Simulation summary

formula, symmetry, system, theory, remark, result, experimental value
L12 ScAl3, Pm-3m, at 8 GPa, PBE, -, "average DOS within approximately ±0.2 eV of the Fermi level 0.301 states/eV per atom; average electron speed at the Fermi level 7.649 10⁵ m/s; Drude ħω_p (rms average over x, y and z) 5.899 eV; (ρλ)_avg over directions 12.74 10⁻¹⁶ Ω m²", -
TiPtPd2Si4, Pm, -, PET-OMAD-S (machine-learned potential), -, cell volume per atom 14.8 A^3/atom, -
HfTiVN₃, "P3̄m1, #164", "ordered, space group P3̄m1, 33% unlike pairs", SevenNet-l3i5 (machine-learned potential), -, cell volume per atom 10.0 A^3/atom, -
ordered Sn₀.₂₅Ge₀.₇₅, "P3m1, #156", "(0001) biaxial strain, ε = +1.6%", LDA, -, calculated band gap 0.00 eV, -
Ga₂AlBSb₄, "R3m, #160", -, LDA, -, average DOS within approximately ±0.2 eV of the Fermi level 0.028 states/eV per atom, -
CaCdZnS₃, "P3m1, #156", "(0001) biaxial strain, ε = -1%", PBE, -, relative change in the (0001) interplanar spacing 0.753 %, -
cubic perovskite caesium tin chloride, -, -, PBE+SOC, -, VRH shear modulus G 9.77 GPa; polycrystalline Young's modulus (Hill) 25.64 GPa; second-order elastic constant C11 49.22 GPa; second-order elastic constant C12 9.51 GPa; second-order elastic constant C44 5.82 GPa, -
MnZrO₃, "R3c, #161", -, rigid-ion Morse (force field), not the ground state, second-order elastic constant C44 117.7 GPa; max. Γ phonon freq. (computed cell) 872.5 1/cm; νH 0.276; isotropic aggregate VP 7.591 km/s; transverse sound velocity vt of the polycrystalline aggregate 4.224 km/s; Debye temperature from elastic wave velocities 605.7 K, -
Ti₂PtPdSi₄, "Pm, #6", -, PBE, -, cell volume per atom 15.7 A^3/atom, -
ordered MnSe₀.₅Te₀.₅, "P2/m, #10", -3% [001] uniaxial strain, PET-OMat-S (machine-learned potential), -, "strain energy 5.447 meV/atom; uniaxial stress (+ tensile, − compressive) -2.794 GPa", -
Ta2VMoP4, Pm, -1% uniaxial strain along [010], PBE, -, longest P bond length in the first coordination shell 2.953 Å; average Poisson strain 0.212 %, -
MgLi₂, "Fd3̄m, #227", "(001) biaxial strain, ε = +1%", PBE, -, calculated band gap 0.00 eV, -
Zr₃Si₃N₈, "R3, #146", -, PET-OMAD-S (machine-learned potential), -, VRH shear modulus G 75.69 GPa; polycrystalline Young's modulus (Hill) 195.7 GPa; second-order elastic constant C11 253.9 GPa; second-order elastic constant C12 110.8 GPa; second-order elastic constant C13 88.15 GPa; second-order elastic constant C33 338.4 GPa, -
SrPbRu₂O₆, "I4̄2m, #121", "(100) biaxial strain, ε = +1.6%", PBE, -, unit-cell parameter c 8.201 Å; density 7.735 g/cm^3; average distance from each atom to its closest neighbor 2.132 Å; shortest Sr nearest-neighbour distance 2.595 Å; longest Sr bond length in the first coordination shell 2.830 Å; relative change in the (100) interplanar spacing -1.558 %, -
anatase TiO2, I41/amd, -0.5% uniaxial strain along [110], GW (G0W0@PBEsol), -, calculated Eg^dir 3.962 eV, "unstrained TiO2 (anatase, I41/amd): smallest direct gap = 3.5 eV"
GaAl₂N₃, "Immm, #71", "(001) biaxial strain, ε = +2%", PBE, -, unit-cell parameter a 2.986 Å; unit-cell parameter b 4.222 Å; unit-cell parameter c 8.738 Å; density 4.995 g/cm^3; average distance from each atom to its closest neighbor 2.064 Å; shortest Ga nearest-neighbour distance 2.111 Å, -
SnMoSe4, P-6m2, -3% biaxial strain in the (0001) plane, rev-vdW-DF2, -, cell volume per atom 22.6 A^3/atom, -
wurtzite gallium monoarsenide, -, -, GW (G0W0@LDA), -, calculated band gap 0.96 eV, GaAs (phase not stated): band gap = 1.42 eV (crystalline material)
Zn7S4Se3, R3m, -, r2SCAN, -, conduction-band effective mass 0.17 m0, -
CoPd₂Au₂Cu, "Pm, #6", -, PET-OMat-S (machine-learned potential), -, VRH shear modulus G 42.26 GPa; polycrystalline Young's modulus (Hill) 115.6 GPa; νH 0.368; isotropic aggregate VP 3.896 km/s; transverse sound velocity vt of the polycrystalline aggregate 1.780 km/s; Debye temperature from elastic wave velocities 241.5 K, -
NiMn₂Se₄, "Fd3̄m, #227", -1.5% [001] uniaxial strain, PBE, doubtful, cell volume per atom 19.3 A^3/atom, -
gamma-TiCu, P4/nmm, -, PBEsol, -, unit-cell parameter a 3.077 Å; unit-cell parameter c 5.840 Å; density 6.690 g/cm^3; average distance from each atom to its closest neighbor 2.566 Å; shortest Ti nearest-neighbour distance 2.605 Å; longest Ti bond length in the first coordination shell 3.125 Å, "a = 3.13, c = 5.91 Å (γ, tetragonal, X-ray powder diffraction); TiCu (amorphous): density = 6.25 g/cm³"
ordered Mg₀.₂₅Zn₀.₇₅O, "Cm, #8", "ordered, space group Cm, 46% unlike pairs", SevenNet-0 (machine-learned potential), -, E_f -1.77 eV/atom, -
Li4CoTeO6, C2, -, PBE+U, -, unit-cell parameter a 5.244 Å; unit-cell parameter b 9.026 Å; unit-cell parameter c 5.204 Å; lattice angle β of the conventional cell 110.5 °, -